Simulation summary

We ran PBEsol on r2SCAN geometries on the model's 4 Zr atoms bonded to eight O in the orthorhombic Hf0.5Zr0.5O2 in a stack of orthorhombic Hf0.5Zr0.5O2 thin film between (111)-oriented TiN electrodes, with 5.6 additional oxygen atoms per square nanometer (remark: atoms' shifts narrowly missed their lab check; one small model of the interface; the oxide has a head-to-head domain wall; the shift's zero is unsure by a few tenths of an eV) and found that its mean initial-state Zr 3d binding-energy shift (relative to the mean line 3 to 5.5 Å from the metal in the orthorhombic Hf0.5Zr0.5O2) is 0.05 eV, its lowest initial-state Zr 3d binding-energy shift (relative to the mean line 3 to 5.5 Å from the metal in the orthorhombic Hf0.5Zr0.5O2) is -0.54 eV and its highest initial-state Zr 3d binding-energy shift (relative to the mean line 3 to 5.5 Å from the metal in the orthorhombic Hf0.5Zr0.5O2) is 0.29 eV.